* Li2Zn2GaAlAs4(103) (space group No. 121): r2SCAN surface formation energy 0.76 J m⁻²
* V7FeB8 (space group Pmm2), (102) surface: r2SCAN surface formation energy 3.62 J m⁻²
* Hg4Ti6Ta4O25 (space group C2), (100) surface: r²SCAN+U surface formation energy 0.56 J m⁻²
* LiGdAg2Ir2(SO4)6 (space group Cc), (021) surface: r2SCAN (remark: perhaps lowered by a distortion) surface formation energy 0.71 J m⁻²
* Lu2TaS6(10-12) (space group No. 162): r²SCAN+D4 surface formation energy 0.20 J m⁻²
* Gd3GaO(211) (space group No. 221): r2SCAN surface formation energy 1.14 J m⁻²
* half-Heusler NbIrSn(100): r2SCAN surface formation energy 2.45 J m⁻²
* PbBiMn2AlO8 (space group Cm), (201) surface: r²SCAN+rVV10 surface formation energy 0.88 J m⁻²
* ThSi (space group Cmcm), (131) surface: r2SCAN surface formation energy 1.31 J m⁻²
* TaReO6 (space group P21), (001) surface: r²SCAN+rVV10 surface formation energy 0.48 J m⁻²
* Ho3CuSiSe7(10-10) (space group No. 173): r2SCAN surface formation energy 0.56 J m⁻²
* Zr3GaBiN2(001) (space group No. 11): r2SCAN surface formation energy 0.39 J m⁻²